Calculated properties

1. cubic Fe3As (space group #221), (111) slab, thickness t = 4.1 Å: LDA (remark: doubtful) spin polarization P close to the Fermi level -0.61 %
2. monoclinic K2N2F (space group #12), (010) slab, thickness t = 3.8 Å: PET-MAD-S 1.6 (machine-learned potential) specific surface energy 0.3 J m-2
3. tetragonal InSn2Sb3 (space group #139), point defect Te_{Sb} (next to 1 In and 5 Sn), 1 out of 15: LDA DOS near E_F (about ±0.4 eV) 0.482 states/eV per atom
4. trigonal TlCdAsBr6 (space group #149), (11-20) slab, thickness t = 6.9 Å: HISS+SOC calculated minimum direct band gap 4.059 eV
5. MoPtPd, (110) surface slab, ~11 Å thick, indexed on the ordered crystal's axes, outermost Pd replaced by Au: r²SCAN E_vac − E_F 5.3 eV
6. hexagonal Ti4GaC2As (space group #187), point defect Nb_{Ti} (site 2 of 2), 1 out of 16: PBEsol substitution energy E_sub 0.3 eV
7. cubic CaYAgAl (space group #216), neutral point defect Vac_{Y}, calculated in a cell of 32 atoms: r²SCAN+SOC DOS near E_F (about ±0.4 eV) 0.573 states/eV per atom
8. cubic Co21Ga2B6 (space group #225): r²SCAN ΔE_f -0.1 eV atom⁻¹